Ca-Hf-Ir compound Ca2HfIr3 in P63/mmc, (10-10) slab, 14.7 Å slab; vdW-DF-C09 (remark: doubtful: it includes the strain energy of another functional's geometry); surface energy: 1.9 J m-2
Ru-Co-Al compound RuCo5Al6 in Cmmm, (0 1 0) slab, 18.1 Å slab; HSE06 hybrid DFT; work function φ: 4.7 eV
Sc3GaN (scandium gallium nitride) in Pm-3m, neutral nitrogen vacancy, 35 atoms/cell; r²SCAN+SOC; mean density of states in a window of roughly ±0.4 eV centred on E_F: 0.564 states/eV per atom
Zn2ZrF8 in C2/m, (001) surface, 8.5 Å film; PET-MAD-S 1.6 (machine-learned potential); surface energy: 0.2 J m-2
Ag-Pt-Au-Al compound AgPt3Au4Al8 in P1; HSE06 hybrid DFT; cell volume per atom: 17 Å³ per atom
Ba3Mg2Cu2Sb4 in P-3m1, neutral Ba vacancy (9-fold site), 44-atom cell; DFT-LDA (remark: doubtful); M_tot per cell: 0.010 μ_B
Hf2TiInC in P2/m, Na substituting for Hf, 1 in 12; r²SCAN+SOC (remark: doubtful: it includes the strain energy of another functional's geometry); substitution energy: 1.7 eV
Y4AlSe2 (yttrium aluminum selenide) in Cmcm; HISS; mean density of states in a window of roughly ±0.4 eV centred on E_F: 0.530 states/eV per atom
Ti8AlS9 (titanium aluminum sulfide) in R3m, widely separated impurity pair; r2SCAN meta-GGA; unit-cell edge length a: 9.795 angstrom; c: 19.36 angstrom; shortest Al–Al distance: 5.655 angstrom
In4Al2NP5 in Pm; HISS; theoretical widest band gap in the vicinity of the Fermi level: 0.798 eV; theoretical gap between the highest occupied and lowest unoccupied levels: 0.798 eV
Hf-V-Zn compound Hf2VZn in P4/mmm, (1 1 0) slab, 16.2 Å slab; r2SCAN meta-GGA (remark: doubtful); work function φ: 4.1 eV
Ag-In-Ga-Sn compound Ag7In2Ga2Sn in Cmmm, platinum on the silver site (next to 8 Ag and 4 Sn), 1 out of 14; r2SCAN meta-GGA; unit-cell edge length a: 5.735 angstrom; cell length b: 6.170 angstrom; c: 13.00 angstrom; avg. dopant–NN distance (12 neighbors): 2.972 angstrom; volume change per atom: -1.413 %